Simulation summary

When the Ti-decorated Σ3(111)/[1-10] coherent twin GB in fcc-Rh (substituting for Rh, 5.33 solute atoms per nm²) is calculated with PBEsol + Landauer transport (remark: the same calculation in r2SCAN missed its lab check on pure metals' clean boundaries; may not be converged), the impurity-induced excess boundary resistance (resistance × area) is 0.23 fΩ m², the resistance–area product (RA) is 0.308 fΩ m², the average electron reflection coefficient is 40.4 % and the specific Landauer conductance (per unit area) is 1.311 ×10¹⁵ S/m². When Si substituting for Ru at the Σ5 (310)[001] symmetric tilt grain boundary in CsCl-type RuAl (3.55 solute atoms per nm²) is calculated with PBEsol + Landauer transport (remark: the same calculation in r2SCAN missed its lab check on pure metals' clean boundaries; may not be converged), the impurity-induced excess boundary resistance (resistance × area) is -0.060 fΩ m², the resistance–area product (RA) is 2.18 fΩ m², the average electron reflection coefficient is 74.1 % and the specific Landauer conductance (per unit area) is 0.3397 ×10¹⁵ S/m². When B at the Σ5 (310)[001] symmetric tilt grain boundary in bcc Mo (interstitial, 1.27 solute atoms per nm²) is calculated with LAK + Landauer transport (remark: the same calculation in r2SCAN missed its lab check on pure metals' clean boundaries; may not be converged), the impurity-induced excess boundary resistance (resistance × area) is 0.030 fΩ m², the resistance–area product (RA) is 0.733 fΩ m², the average electron reflection coefficient is 46.4 % and the specific Landauer conductance (per unit area) is 0.6334 ×10¹⁵ S/m². When O at the Σ7 (0001) twist grain boundary in hcp Ru (interstitial, 2.26 solute atoms per nm²) is calculated with LAK + Landauer transport (remark: the same calculation in r2SCAN missed its lab check on pure metals' clean boundaries; the solute changed the boundary's structure; may not be converged), the impurity-induced excess boundary resistance (resistance × area) is -0.032 fΩ m², the resistance–area product (RA) is 0.601 fΩ m², the average electron reflection coefficient is 50.4 % and the specific Landauer conductance (per unit area) is 0.8395 ×10¹⁵ S/m². When an interstitial B atom at the (210) boundary of a Σ5 [001] symmetric tilt bicrystal of CsCl-type NiAl (5.45 solute atoms per nm²) is calculated with LAK + Landauer transport (remark: the same calculation in r2SCAN missed its lab check on pure metals' clean boundaries; the solute changed the boundary's structure; may not be converged), the impurity-induced excess boundary resistance (resistance × area) is 0.205 fΩ m², the resistance–area product (RA) is 1.06 fΩ m², the average electron reflection coefficient is 51.7 % and the specific Landauer conductance (per unit area) is 0.4898 ×10¹⁵ S/m². We ran LAK + Landauer transport on W at the symmetric Σ11 (113)[1-10] tilt GB in face-centered cubic Cu (substituting for Cu, 1.18 solute atoms per nm²) (remark: the same calculation in r2SCAN missed its lab check on pure metals' clean boundaries; may not be converged) and found that its impurity-induced excess boundary resistance (resistance × area) is 0.392 fΩ m², its resistance–area product (RA) is 0.459 fΩ m², its average electron reflection coefficient is 34.2 % and its specific Landauer conductance (per unit area) is 0.7451 ×10¹⁵ S/m². When W at the Σ11 (113)[1-10] symmetric tilt grain boundary in fcc Ir (substituting for Ir, 1.17 solute atoms per nm²) is calculated with PBEsol with spin–orbit coupling + Landauer transport (remark: the same calculation in r2SCAN missed its lab check on pure metals' clean boundaries; may not be converged), the impurity-induced excess boundary resistance (resistance × area) is 0.068 fΩ m², the resistance–area product (RA) is 0.396 fΩ m², the average electron reflection coefficient is 43.4 % and the specific Landauer conductance (per unit area) is 1.097 ×10¹⁵ S/m². We ran r2SCAN + Landauer transport on Al substituting for Sc at the Σ11 (113)[1-10] symmetric tilt grain boundary in L12 Al3Sc (0.9 solute atoms per nm²) (remark: this method missed its lab check on pure metals' clean boundaries; may not be converged) and found that its impurity-induced excess boundary resistance (resistance × area) is -0.18 fΩ m², its resistance–area product (RA) is 1.56 fΩ m², its average electron reflection coefficient is 47.1 % and its specific Landauer conductance (per unit area) is 0.3027 ×10¹⁵ S/m². When Mg substituting for Co at the Σ11 (113)[1-10] symmetric tilt grain boundary in fluorite CoSi2 (1.07 solute atoms per nm²) is calculated with LAK + Landauer transport (remark: the same calculation in r2SCAN missed its lab check on pure metals' clean boundaries; may not be converged), the impurity-induced excess boundary resistance (resistance × area) is -0.070 fΩ m², the resistance–area product (RA) is 2.00 fΩ m², the average electron reflection coefficient is 61.3 % and the specific Landauer conductance (per unit area) is 0.3072 ×10¹⁵ S/m². When interstitial C solute atom at the Σ27 asymmetric grain boundary of bcc W, (1 -4 1)/(-11 -4 5), 35.4° (site ranked 2 of 77 from the most stable by a learned potential, 0.78 solute atoms per nm²) is calculated with LAK + Landauer transport (remark: the same calculation in r2SCAN missed its lab check on pure metals' clean boundaries), the impurity-induced excess boundary resistance (resistance × area) is 0.181 fΩ m², the resistance–area product (RA) is 1.84 fΩ m², the mean electron reflection probability for incidence from the (1 -4 1) grain is 58.7 %, the mean electron reflection probability for incidence from the (-11 -4 5) grain is 57.1 % and the specific Landauer conductance (per unit area) is 0.3153 ×10¹⁵ S/m².